Simulation summary

crystal & symmetry & case & theory & remark & result \\
\hline
amorphous In-Ga-Zn oxide (In:Ga:Zn = 1:1:2) & - & O atom (bonded to 3 In; 3.87 Å from the defect) at interstitial H (charge +1; as a hydroxyl; nearest metals Ga at 2.3 Å, Zn at 2.4 Å, Ga at 2.7 Å, Zn at 2.9 Å and Ga at 3.6 Å) & LAK on r2SCAN geometries & such values missed their lab check; a learned potential made the glass & ¹⁷O quadrupole coupling C_Q (eQV_zz/h) 4.76 MHz \\
a-SiO$_{2}$ (4.1 OH/nm²) & - & RuO4 adsorbed on a full inhibitor layer of butyl(dimethylamino)dimethylsilane (bound by SiMe2(nBu)(NMe2) + H* → SiC6H15* + C2H7N; 2.1 per nm²), 1.45 nm² supercell & r2SCAN+rVV10 & not checked against measurements; one patch of a glass that a learned potential made; the slab has a lower form & molecular adsorption energy (negative if bound) -0.60 eV \\
the gas-phase dissociative ionization e⁻ + AlClBr → AlBr + Cl⁺ + 2 e⁻ & - & - & PBE0-D3(BJ)//ωB97X-D3(BJ) & not checked against measurements & 0 K thermochemical threshold energy 16.10 eV \\
H_i in a melt-quenched a-InGaZnO$_{4}$ model, dT/dt = -3 K/ps during the quench & - & charge state -1, H bonded to two In atoms (1.75 and 1.91 Å), closest O 2.40 Å away from H & DFT-r2SCAN & a learned potential made the glass; this method's wavenumbers just missed their lab check & harmonic ν$_{max}$ of H 1909 1/cm; Bader charge of H -0.41 e \\
nitrogen-on-oxygen substitutional defect in amorphous indium-gallium-zinc oxide (In:Ga:Zn molar ratio of 1:4:1) & - & on a threefold-coordinated O site with Ga neighbors at 1.88, 1.89 and 2.00 Å in the pristine host & DFT-r2SCAN & a learned potential made the glass; not checked against measurements, and a related check on crystals missed; the RPA puts such levels lower in energy; one site in one model; may include the glass's own relaxation; includes a lasting rearrangement of the glass & (−/+) level's depth below the conduction band minimum 1.26 eV \\
Mg2Ir5BeB2 & P4/mbm & r2SCAN structure & HSE06 + Boltzmann transport with a constant mean free path & not checked against measurements & Δρ$_{⊥}$/ρ$_{0}$ (orbital, averaged over three axes, Bλ = 100 T·nm) 5.3 %; Δρ$_{⊥}$/ρ$_{0}$ (orbital, averaged over three axes, Bλ = 1000 T·nm) 120 %; orbital Δρ$_{∥}$/ρ$_{0}$ averaged over three axes at Bℓ = 100 T·nm 4.2 %; orbital Δρ$_{∥}$/ρ$_{0}$ averaged over three axes at Bℓ = 1000 T·nm 73 % \\
atomic Cl adsorbed on Al-terminated θ-CuAl2(001) precovered with 6.8 CH3 per nm² & - & surface cell area 1.46 nm² & rev-vdW-DF2 & this method missed its lab check on clean surfaces; the surface itself rearranges & chemisorption or physisorption energy (negative if bound) -3.50 eV; adsorption energy difference from the bare surface (positive if weaker) 0.40 eV \\
platinum dialuminide & Fm$\bar{3}$m & (221)-oriented surface, outer planes as cut: Al2/Pt/Al2/Pt at depths of 0.0/0.5/1.0/1.5 Å & r2SCAN+rVV10//rev-vdW-DF2 & not checked against measurements; the surface reconstructs far from this termination & γ$_{surf}$ (at mid-range chemical potentials) 1.51 J/m² \\
(11$\bar{2}$0)-plane 180° domain wall of wz-SiC & - & armchair IDB, ε$_{11}$ = ε$_{22}$ = +4% (3 = polar axis) & r2SCAN+rVV10 & this method missed its lab check & lattice expansion perpendicular to the wall plane 4 pm \\
first transition state in the aqueous cleavage of the Ti-N bond of Ti(OH)3-NH2 (a cluster model of the oxidised surface of a nitride of Ti) by HCl & - & 3 further explicit waters, etchant at 1 mol/L, its parts already together, a path on which the metal first binds the new group; at this point: Ti-Cl forms & ωB97M-V/SMD//B3LYP-D4 & - & Wiberg index of the scissile Ti–N bond to the leaving group 1.23; partial charge on the central Ti from IAO population analysis 1.47 e; IAO charge q(N) of the leaving atom -0.82 e; Wiberg index of the developing Ti···Cl bond 0.12 \\
gas-phase reaction MoOBr3 → MoOBr2 + Br & - & - & r2SCAN-D4//PBE0-D3(BJ) & - & bond-breaking enthalpy at 298 K 291.4 kJ mol⁻¹ \\
reaction Ir(hfac)(CO)2* → Ir(hfac)(CO)* + CO* on Ir(211) & - & hfac: hexafluoroacetylacetonate & harmonic transition-state theory on rev-vdW-DF2 & this method missed its lab check on barriers & lg(k$_{fwd}$/s⁻¹) at 200 °C 12.7; lg(k$_{fwd}$/s⁻¹) at 300 °C 12.8; lg(k$_{fwd}$/s⁻¹) at 400 °C 12.8; base-10 logarithm of the per-site reverse rate constant in s⁻¹ at 300 °C and unit coverages 6.0; base-10 logarithm of the reactive sticking coefficient at 300 °C 0.0 \\
subsurface interstitial F under the Al-terminated γ-TiAl(110) surface & - & indices of the four-atom cell, 1.5 F atoms/nm², most stable site up to 2.15 Å deep & rev-vdW-DF2 & this method missed its lab check on pure metals & absorption energy of fluorine with respect to gaseous HF minus half a molecule of H$_{2}$ (negative values are exothermic) 0.55 eV; E$_{rel}$ with respect to F_ads 2.12 eV \\
the Σ93 (825)[11-2] symmetric tilt grain boundary in fcc Rh & - & - & DFT-r2SCAN & - & shortest rhodium-rhodium distance 2.37 Å \\
Fe–Pd pair (neutral atoms, isolated) & - & lowest-lying state found, measured from the free-atom dissociation limit & scalar-relativistic ωB97M-V & not checked against measurements & pair interaction energy at an interatomic distance of 0.3 Å 7713.5 eV; pair interaction energy at an interatomic distance of 0.35 Å 5182.2 eV; pair interaction energy at an interatomic distance of 0.4 Å 3601.5 eV; pair interaction energy at an interatomic distance of 0.45 Å 2578.6 eV; pair interaction energy at an interatomic distance of 0.5 Å 1898.0 eV; pair interaction energy at an interatomic distance of 0.6 Å 1018.7 eV \\
amorphous GaZnO_x (Ga/Zn = 1/2) & - & Zn atom (bonded to 4 O; 2.86 Å from the defect) at interstitial H (charge -1; as H on metal; nearest metals Zn at 1.6 Å, Zn at 1.7 Å, Zn at 2.9 Å, Ga at 3.0 Å and Zn at 3.2 Å) & DFT-r2SCAN & such values missed their lab check; a learned potential made the glass; usually not the lowest form at this charge & nuclear quadrupole coupling constant C_Q of ⁶⁷Zn 32.3 MHz; asymmetry η$_{Q}$ of the quadrupole coupling tensor 0.49 \\